DFT results

Compound, Space group, Functional, Result
Ir2Mg6Rh, P-3m1, DFT (r2SCAN), g(EF) 0.31 per eV per atom
Pd6Cu5Au, Cmmm, DFT (r2SCAN), unscreened Drude ħω_p 5.40 eV; minimum Drude plasma frequency over polarization directions 5.23 eV; localized surface plasmon resonance quality factor −ε1/ε2 at 633 nm 0.45; solar energy absorption of an opaque layer 35 %; visible transmittance T_vis at a film thickness of 10 nm 26 %; hyperbolic window width 0.00 eV
AuCeHSi, P-3m1, hybrid DFT (HSE06), theoretical energy band gap 0.0 eV
In2RhSn, Cmcm, DFT (r2SCAN), imaginary part of the interband dielectric function at 3 eV 16; imaginary part of the interband dielectric function at 5 eV 7.4
AuGa2Pt, C2/m, DFT (r2SCAN), density of states at the Fermi level with spin-orbit coupling 0.35 per eV per atom
AgRbS, Cmcm, r2SCAN+rVV10, average volume per atom 28 Å³ per atom
PdCu4Zn, C2/m, DFT (r2SCAN), plasma frequency ωp 6.95 eV; rms Fermi velocity ⟨v_F²⟩^(1/2) 9.48 ×10⁵ m/s; ρ0λ product 9.98 ×10⁻¹⁶ Ω m²; smallest principal plasma frequency 5.81 eV; max. plasma freq. 8.08 eV; ρλ along the most favorable axis 7.68 ×10⁻¹⁶ Ω m²
Ca3SbO6, R-3, DFT (r2SCAN), E_form -2.5 eV/atom
Al2SiZr, Cmcm, DFT (r2SCAN), 450 nm reflectance 60 %; 550 nm reflectance 64 %; 633 nm reflectance 65 %; 650 nm reflectance 65 %
C15H20N2O, Cc, r2SCAN+rVV10, average Bader volume of C 9.7 Å^3; average Bader volume of H 6.6 Å^3; average Bader volume of O 17.1 Å^3; average Bader volume of N 12.0 Å^3
As2BaSi, C2/c, r2SCAN+rVV10, band center ε_4p − E_VBM of occupied As states -2.18 eV
Rh3AgIn4, R-3m, DFT (r2SCAN), g(EF) 0.32 per eV per atom